Calculated properties

Formula	Space group	Case	Theory	Remark	Result
gaseous SeO2	-	name: selenium dioxide	G0W0@ωB97X-D3(BJ)//ωB97X-D3(BJ)	not checked against measurements	binding energy of occupied level 6, counted from the highest, with levels of like energy grouped 21.1 eV; binding energy of occupied level 7, counted from the highest, with levels of like energy grouped 30.5 eV; binding energy of occupied level 8, counted from the highest, with levels of like energy grouped 32.7 eV
protonolysis reaction SiCl3OCH3(g) + CH3OH(g) → SiCl2(OCH3)2(g) + HCl(g)	-	-	ωB97X-D3(BJ)	-	Si-O bond length in the first product (bond formed by the reaction) 1.61 Å; Mayer bond order of the new Si-O bond in the first product 1.29; q_Hirshfeld(Si) in product 1 0.46 e; d(H–Cl) of the new bond in the second product 1.28 Å; H–Cl Mayer bond order in the second product (new bond) 0.99
bilayer of GaSe-type Ga2SSe (Se-Ga-Ga-S from the bottom) on GaS in AbbA CbbC stacking	-	stacking order: bottom → top, anions: uppercase, in-plane lattices: strained to match	rev-vdW-DF2	not checked against measurements; sensitive to the choice of valence shells	E − E(AbbA BaaB) 0.58 meV per unit cell; vertical separation between the closest atomic planes of neighboring layers 3.181 Å
ZrSiO4	I4_1/amd	substitutional P impurity at the Si site, N↑ − N↓ equivalent to 1 μB at q = -2 and 0 μB at q = -3, higher-lying local minimum at q = -2	HISS	it has rearranged away from the named sites; one charge is never the lowest (negative U); such values missed their lab check	PL FWHM (0 K, hole capture, initial charge -3) 0.58 eV
SiH2Cl2(a) → SiHCl2(a) + H(a) on Si-terminated t-WSi2(112) predosed to a coverage of 14.5 F atoms/nm²	-	periodic surface cell of 1.24 square nanometres	rev-vdW-DF2	this method missed its lab check on clean surfaces' barriers; the layer has a lower arrangement that the search missed; the surface itself rearranges; counts from the reactant's rearranged layer; may include a further rebuilding of the surface	transition-state level on the energy profile, with the gas-phase reactant as zero 1.02 eV; difference in gas-referenced transition-state energy between the covered and clean surfaces (covered − clean) 1.15 eV
InN (P63mc) with C on 2.78% of the In sites (8.9×10²⁰ cm⁻³)	-	periodic array of neutral dopants, at the undoped r2SCAN lattice, site symmetry m, no spin-orbit coupling	HSE06 on r²SCAN geometries	not checked against measurements	dopant-induced shift of the lowest CBM sublevel -0.430 eV; lowest-sublevel spectral weight of the split conduction band minimum (CBM) 13 %; shift of the second-lowest split CBM level upon doping -0.103 eV; spectral weight of the second-lowest level of the split conduction band edge 80 %
CoSi2 thermal ALD with alternating Co(CH2CHCH2)(CO)3 and SiH3N(CH3)2 pulses, Co(CH2CHCH2)(CO)3 first, on Si-terminated CoSi2(111)	-	doses: 10 Pa for 2 s then 100 Pa for 10 s, with 5 s purges	a mean-field microkinetic model on optB88-vdW//rev-vdW-DF2 (worse than guessing on published processes)	this model missed its lab check; growth from the precursor alone may be false; the model has no sink for the precursor's carbon, so any that stays limits growth; unlimited, CVD-like growth from an endless supply of gas, with solid C favoured	net Co GPC at 300 °C 1.6 atoms/nm²; net Si GPC at 300 °C 3.2 atoms/nm²
SiH2Cl2 adsorbed on Si-terminated PtSi(011) (axes b < a < c) precovered with 4.4 PF3 per nm²	-	1.58 nm² cell	rev-vdW-DF2	the layer has a lower arrangement that the search missed; the search may have missed a lower arrangement of the layer	total net Bader charge summed over the adsorbate atoms 0.02 e; adsorption-induced work function change -0.14 eV; upper end of the adsorbate's harmonic vibrational spectrum 2229 cm-1
wurtzite BeO alloyed with Zn at 25% of the cation sites	-	zero external stress, random alloy modelled by one Be36Zn12O48 SQS	LDA	not checked against measurements	lattice parameter a 2.798 Å; cell length c 4.537 Å
polar orthorhombic (Pca21) Hf0.75Zr0.25O2 with Gd on 6.25% of the cation sites and compensating vacancies on 1.56% of the O sites	-	stress-free, one quasi-random Hf23Zr7Gd2O63 cell	r²SCAN	not checked against measurements	average high-frequency dielectric constant ε∞ 4.73
GeSe2 in non-crystalline form	-	reaction Ge-Se + HBr → Ge-Br + H-Se of one molecule with one Ge-Se bond, at one 2.51 Å bond picked as typical, with the attacked Ge bonded to 3 Se and 1 Ge, and the leaving Se to 3 Ge at angles of 105° and 111° to the bond	r²SCAN on r²SCAN+rVV10 geometries	barely checked against measurements; a learned potential made the glass; probably about 0.2 eV too low, to judge by coupled cluster on molecules; the highest of 2 saddles; a higher saddle may lie on the way	barrier height ΔE‡ relative to the infinitely separated molecule and glass 1.16 eV; Ea (from the molecule's lowest state next to the bond) 1.38 eV
K atom occupying an Ta site in amorphous Ta39Al14N47	-	site-averaged	PBEsol on r²SCAN geometries	not checked against measurements; a learned potential made the glass; some hops don't start from their lowest state; some hops differ from the host atom's; only 2 sites gave a value; sites were chosen for an easy hop of the host's atom	E_bind to an adjacent Ta vacancy (> 0 for attraction) -0.04 eV
Si(OH)3-OSi(OSiH3)3 cluster model of SiO2 at the second transition state of silicon–oxygen bond scission by OH⁻ in aqueous medium	-	3 further explicit waters, etchant at 1 mol/L, associative path; at this point: Si-O breaks	B3LYP-D4/C-PCM	-	Si–O_LG distance (LG: leaving group) 2.254 Å; magnitude of the imaginary frequency ν‡ 167 cm-1
interstitial Sn in a-C:H (36 at.% H)	-	charge q = +2, EF − E_VBM = Eg/2, mean of the per-cell minimum-energy sites	r²SCAN+rVV10 on r²SCAN geometries	not checked against measurements; the glass is a bond-switching model; charge or spin leaves the guest in some cells	insertion energy relative to bulk Sn 4.94 eV; solution energy relative to a free Sn atom 1.56 eV
oxygen interstitial close to the amorphous Al2O3/amorphous In3GaZn2O8 interface	-	site in a-Al2O3 at 1.5 Å from interface no. 2, bound to 2 O in the +2 state and to 2 Al plus 1 Ga in the -2 state	HISS	one site in one model; the defect moves or rebonds away from this site; its depth differs with its charge; the same calculation in HSE06 missed its lab check	Et − Ev (0/-2), a-In3GaZn2O8 1.79 eV
reaction Ru(acac)2(CO)2* + O* → Ru(CH3C(O)CHC(CH2)O)(acac)(CO)2* + OH* on Ru(10-11)	-	acac: acetylacetonate	RPBE//rev-vdW-DF2	-	activation barrier with respect to the separately adsorbed reactants 1.16 eV